wittichenite-type Cu3SbS3, element: Cu, temperature: 600, vacancies: 0 | PET-MAD corrected by r2SCAN, by classical dynamics (remark: from a line fitted to a curved Arrhenius plot) | Cu diffusion activation energy Ea (pristine crystal, MD with a DFT-corrected MLIP): 0.31 eV